First-principles data

the reaction Ru(acac)2(CO)2* → Ru(acac)(CO)2* + acac* on Ru(10-15), acac: acetylacetonate; r2SCAN+rVV10//rev-vdW-DF2 (remark: the same calculation in rev-vdW-DF2 missed its lab check; the barrier may be far too high, as the path may not begin at the reactant's lowest pose; DFT didn't follow the whole path); transition-state energy relative to the adsorbed reactant: 0.12 eV
CH3OH(ads) → CH3O(ads) + H(ads) on MeCp-covered Rh(211) (1.7 MeCp/nm²), 1.78 nm² cell; RPBE//rev-vdW-DF2 (remark: the layer has a lower arrangement that the search missed); transition-state energy relative to the adsorbed reactant: 0.72 eV; reverse reaction barrier with respect to separately adsorbed products: 1.16 eV